Computed values

OSc3Zr in Pm-3m, #221, neutral native Sc interstitial (Sc_i), calculated in a cell of 35 atoms by r2SCAN => maximum atomic displacement in the host lattice 1.164 Å
I2KO6Rb in Pm, #6, neutral H at an interstitial site (H_i), calculated in a cell of 30 atoms by HSE06 => maximum atomic displacement in the host lattice 0.508 Å
tetragonal germanium disulfide in I-42d, #122, neutral H at an interstitial site (H_i), calculated in a cell of 30 atoms by PBEsol => maximum atomic displacement in the host lattice 0.381 Å
CrIr2Rh in Amm2, neutral H interstitial, 32-atom cell by r2SCAN => maximum atomic displacement in the host lattice 0.061 Å
GeSi13 in R3m, neutral Xe interstitial, 42-atom cell by PBEsol => maximum atomic displacement in the host lattice 1.583 Å
In5GaN6 in P2, neutral H interstitial, 24-atom cell by r2SCAN => maximum atomic displacement in the host lattice 0.224 Å
Ag2GaInSr in Imm2, #44, neutral native Ga interstitial (Ga_i), calculated in a cell of 25 atoms by r2SCAN => maximum atomic displacement in the host lattice 2.443 Å
antiperovskite rubidium auride oxide in Pm-3m, #221, neutral H at an interstitial site (H_i), calculated in a cell of 40 atoms by r2SCAN => maximum atomic displacement in the host lattice 0.798 Å